Simulation summary

We ran HSE06 on Cs2Pt3Se4 (space group No. 69) and found that its average volume per atom is 30.7 Å³/atom. We ran r2SCAN on ordered Mg0.5Zn0.5S0.5Se0.5 (space group No. 25) and found that its average volume per atom is 22.7 Å³/atom.